InGaZnO$_4$ in the amorphous state, O atom (neighbours Ga at 1.84 Å (which has 4 O), Ga at 1.87 Å (5 O), In at 2.09 Å (5 O); 2.75 Å from the defect) at an O vacancy holding one H (charge +1; as H on metal; the missing O was bonded to 1 In, 1 Ga and 1 Zn; nearest metals Ga at 2.0 Å, In at 2.3 Å, Zn at 2.5 Å, Ga at 2.8 Å and Ga at 3.2 Å)
functional: HSE06 on r2SCAN geometries
remark: such values missed their lab check; a learned potential made the glass
NQCC C_Q for ¹⁷O: 6.21 MHz
EFG asymmetry parameter η: 0.30